First-principles data

Calculations on Sb-121 Moessbauer spectrometry of LaCa$_2$Sb$_2$ (P$\bar{3}$m1, No. 164) with r²SCAN+rVV10 yield a Sb isomer shift relative to InSb of 1.51 mm/s, an eQV_zz(Sb) of -1.27 mm/s, an electric field gradient (EFG) V$_{zz}$ at antimony nuclei of 2.89 ×10²¹ V/m² and a (V$_{xx}$ − V$_{yy}$)/V$_{zz}$ at the Sb site of 0.00. Calculations on Sb-121 Moessbauer spectrometry of Sc$_7$Sb$_2$Te$_2$ (Imm2, No. 44) with DFT (r2SCAN) yield a Sb isomer shift relative to InSb of 1.91 mm/s, an eQV_zz(Sb) of 4.22 mm/s, an electric field gradient (EFG) V$_{zz}$ at antimony nuclei of -9.62 ×10²¹ V/m² and a (V$_{xx}$ − V$_{yy}$)/V$_{zz}$ at the Sb site of 0.86. Calculations on Sb-121 Moessbauer spectrometry of Pd$_{15}$Y$_4$Sb (P4/mmm, No. 123) with DFT (r2SCAN) yield a Sb isomer shift relative to InSb of 0.47 mm/s, an eQV_zz(Sb) of -0.18 mm/s, an electric field gradient (EFG) V$_{zz}$ at antimony nuclei of 0.40 ×10²¹ V/m² and a (V$_{xx}$ − V$_{yy}$)/V$_{zz}$ at the Sb site of 0.00. With DFT (r2SCAN), we obtain for the 121Sb Mössbauer spectrum of Rh2Pt8Sb (C2/m) a Sb isomer shift relative to InSb of 2.08 mm/s, an eQV_zz(Sb) of 0.85 mm/s, an electric field gradient (EFG) V$_{zz}$ at antimony nuclei of -1.94 ×10²¹ V/m² and a (V$_{xx}$ − V$_{yy}$)/V$_{zz}$ at the Sb site of 0.22. With DFT (r2SCAN), we obtain for the 121Sb Mössbauer spectrum of Ti4NbSiSb2 (I4/mcm) a Sb isomer shift relative to InSb of 2.25 mm/s, an eQV_zz(Sb) of -6.52 mm/s, an electric field gradient (EFG) V$_{zz}$ at antimony nuclei of 14.9 ×10²¹ V/m² and a (V$_{xx}$ − V$_{yy}$)/V$_{zz}$ at the Sb site of 0.45. Calculations on Sb-121 Moessbauer spectrometry of BaSbSe$_2$F (P4/nmm, No. 129) with r²SCAN+rVV10 yield a Sb isomer shift relative to InSb of -5.85 mm/s, an eQV_zz(Sb) of 8.83 mm/s, an electric field gradient (EFG) V$_{zz}$ at antimony nuclei of -20.1 ×10²¹ V/m² and a (V$_{xx}$ − V$_{yy}$)/V$_{zz}$ at the Sb site of 0.00. Calculations on Sb-121 Moessbauer spectrometry of CaSbF$_5$ (C2/c, No. 15) with DFT (r2SCAN) yield a Sb isomer shift relative to InSb of -6.50 mm/s, an eQV_zz(Sb) of 11.41 mm/s, an electric field gradient (EFG) V$_{zz}$ at antimony nuclei of -26.0 ×10²¹ V/m² and a (V$_{xx}$ − V$_{yy}$)/V$_{zz}$ at the Sb site of 0.66. With DFT (r2SCAN), we obtain for Sb-121 Moessbauer spectrometry of Pd$_7$MnSb$_2$ (I4/mmm, No. 139) a Sb isomer shift relative to InSb of 1.31 mm/s, an eQV_zz(Sb) of 3.48 mm/s, an electric field gradient (EFG) V$_{zz}$ at antimony nuclei of -7.94 ×10²¹ V/m² and a (V$_{xx}$ − V$_{yy}$)/V$_{zz}$ at the Sb site of 0.00.